| Formula | Case | Method | Remark | Result |
|---|---|---|---|---|
| O vacancy occupied by two H in amorphous In-Ga-Zn oxide with In:Ga:Zn = 3:1:1 | mean over sites | HISS | a learned potential made the glass; not checked against measurements | ΔE_fill per H from H2 gas, empty vacancy q = 0, filled vacancy q = 0, EF at CBM (negative = energetically favourable) 0.11 eV; ΔE_fill per H from H2 gas, empty vacancy q = +2, filled vacancy q = 0, EF at CBM (negative = energetically favourable) -0.04 eV |
| Ni–Bi pair (neutral atoms, isolated) | lowest electronic state found, relative to the separate atoms | scalar-relativistic PBE0 | not checked against measurements | energy relative to the separated atoms at R = 0.8 Å 503.7 eV; energy relative to the separated atoms at R = 0.9 Å 311.2 eV |
| Gd-substituted AlN in the layered hexagonal phase, kept flat, with Gd at 8.33% cation-site occupancy | clamped to the wurtzite phase's (0001) plane at -2% biaxial strain, one quasi-random Al44Gd4N48 cell | DFT-LDA | not checked against measurements | unit-cell edge length a 3.088 Å; c-axis lattice parameter 4.627 Å |
| [FeCl(H2O)5]²⁺(aq) ⇌ [FeCl(OH)(H2O)4]⁺(aq) + H⁺(aq) | - | ωB97M-V/C-PCM//B3LYP-D4 with no outer waters and a literature proton hydration energy | the same calculation in ωB97M-V/SMD missed its lab check | pKa (25 °C) -9.2 |